Computed values

| Crystal | Space group | System | Theory | Remark | Result |
|---|---|---|---|---|---|
| bismuthinite (bismuth sulfide) | #62 | free carriers (electrons) | r2SCAN+SOC | The undoped crystal's own electrons and holes change the coefficient by 10 μV/K or more up to 10¹⁸ per cm³ at 900 K, and the second set's often at heavier doping and lower temperature too. Those values hang on the gap, and on giving electrons and holes the same relaxation time. r2SCAN usually makes a gap too narrow. HSE06 gives these bands a gap of 1.46 eV | Seebeck coefficient at 900 K (doping 1e+18 per cm³) -586 μV/K; Seebeck coefficient at 900 K (doping 1e+19 per cm³) -414 μV/K; Seebeck coefficient at 900 K (doping 1e+20 per cm³) -221 μV/K; Seebeck coefficient at 900 K (doping 1e+21 per cm³) -75 μV/K |
| tetragonal CuBi2AgO2Se2 | #115 | p-type carriers | r2SCAN+SOC | The undoped crystal's own electrons and holes change the coefficient by 10 μV/K or more up to 10¹⁹ per cm³ at 600 K and up to 10²⁰ at 900 K, and the second set's often at heavier doping and lower temperature too. Those values, of which some even have their sign reversed, hang on the gap, and on giving electrons and holes the same relaxation time. r2SCAN usually makes a gap too narrow. HSE06 gives these bands a gap of 0.83 eV | Seebeck coefficient at 900 K (doping 1e+18 per cm³) -136 μV/K; Seebeck coefficient at 900 K (doping 1e+19 per cm³) -33 μV/K; Seebeck coefficient at 900 K (doping 1e+20 per cm³) 333 μV/K; Seebeck coefficient at 900 K (doping 1e+21 per cm³) 188 μV/K |
| 2H-silver indium oxide | #194 | free carriers (electrons) | r2SCAN+SOC | The undoped crystal's own electrons and holes change the coefficient by 10 μV/K or more up to 10¹⁹ per cm³ at 900 K, and the second set's often at heavier doping and lower temperature too. Those values hang on the gap, and on giving electrons and holes the same relaxation time. r2SCAN usually makes a gap too narrow. HSE06 gives these bands a gap of 1.64 eV | Seebeck coefficient at 900 K (doping 1e+18 per cm³) -274 μV/K; Seebeck coefficient at 900 K (doping 1e+19 per cm³) -287 μV/K; Seebeck coefficient at 900 K (doping 1e+20 per cm³) -129 μV/K |
| Cs2KRhF6 | Fm-3m | electrons | HSE06+SOC | - | Seebeck coefficient at 900 K (doping 1e+18 per cm³) -806 μV/K; Seebeck coefficient at 900 K (doping 1e+19 per cm³) -607 μV/K; Seebeck coefficient at 900 K (doping 1e+20 per cm³) -409 μV/K; Seebeck coefficient at 900 K (doping 1e+21 per cm³) -209 μV/K |
| hexagonal Mo3CsSe3 | #176 | free carriers (electrons) | r2SCAN+SOC | The undoped crystal's own electrons and holes change the coefficient by 10 μV/K or more up to 10²⁰ per cm³ at 300 K, up to 10²⁰ at 600 K and up to 10²¹ at 900 K, and the second set's often at heavier doping and lower temperature too. Those values hang on the gap, and on giving electrons and holes the same relaxation time. r2SCAN usually makes a gap too narrow. HSE06 gives these bands a gap of 0.02 eV | Seebeck coefficient at 900 K (doping 1e+18 per cm³) -7 μV/K; Seebeck coefficient at 900 K (doping 1e+19 per cm³) -7 μV/K; Seebeck coefficient at 900 K (doping 1e+20 per cm³) -6 μV/K; Seebeck coefficient at 900 K (doping 1e+21 per cm³) -15 μV/K |
| orthorhombic AgLaBaTe2S | #63 | p-type carriers | r2SCAN+SOC | - | Seebeck coefficient at 900 K (doping 1e+18 per cm³) 664 μV/K; Seebeck coefficient at 900 K (doping 1e+19 per cm³) 472 μV/K; Seebeck coefficient at 900 K (doping 1e+20 per cm³) 279 μV/K; Seebeck coefficient at 900 K (doping 1e+21 per cm³) 116 μV/K |
| hexagonal scandium oxysulfide | #194 | free carriers (electrons) | HSE06+SOC | - | Seebeck coefficient at 900 K (doping 1e+18 per cm³) -661 μV/K; Seebeck coefficient at 900 K (doping 1e+19 per cm³) -463 μV/K; Seebeck coefficient at 900 K (doping 1e+20 per cm³) -269 μV/K; Seebeck coefficient at 900 K (doping 1e+21 per cm³) -102 μV/K |
| orthorhombic NaZnSiO4H | #19 | free carriers (electrons) | HSE06+SOC | - | Seebeck coefficient at 900 K (doping 1e+18 per cm³) -535 μV/K; Seebeck coefficient at 900 K (doping 1e+19 per cm³) -339 μV/K; Seebeck coefficient at 900 K (doping 1e+20 per cm³) -156 μV/K |
| LuYO2(O2) | Cm | holes | r2SCAN+SOC | - | Seebeck coefficient at 900 K (doping 1e+18 per cm³) 848 μV/K; Seebeck coefficient at 900 K (doping 1e+19 per cm³) 650 μV/K; Seebeck coefficient at 900 K (doping 1e+20 per cm³) 452 μV/K; Seebeck coefficient at 900 K (doping 1e+21 per cm³) 260 μV/K |
| half-Heusler RuTaSb | - | p-type carriers | r2SCAN+SOC | The undoped crystal's own electrons and holes change the coefficient by 10 μV/K or more up to 10¹⁹ per cm³ at 900 K, and the second set's often at heavier doping and lower temperature too. Those values hang on the gap, and on giving electrons and holes the same relaxation time. HSE06 gives these bands a gap of 1.27 eV | Seebeck coefficient at 900 K (doping 1e+18 per cm³) 121 μV/K; Seebeck coefficient at 900 K (doping 1e+19 per cm³) 543 μV/K; Seebeck coefficient at 900 K (doping 1e+20 per cm³) 375 μV/K; Seebeck coefficient at 900 K (doping 1e+21 per cm³) 196 μV/K |
| orthorhombic MgCa2O3 | #71 | p-type carriers | r2SCAN+SOC | - | Seebeck coefficient at 900 K (doping 1e+18 per cm³) 812 μV/K; Seebeck coefficient at 900 K (doping 1e+19 per cm³) 614 μV/K; Seebeck coefficient at 900 K (doping 1e+20 per cm³) 417 μV/K; Seebeck coefficient at 900 K (doping 1e+21 per cm³) 231 μV/K |
| rhombohedral SnHfO3 | #148 | p-type carriers | HSE06+SOC | - | Seebeck coefficient at 900 K (doping 1e+18 per cm³) 557 μV/K; Seebeck coefficient at 900 K (doping 1e+19 per cm³) 360 μV/K; Seebeck coefficient at 900 K (doping 1e+20 per cm³) 175 μV/K |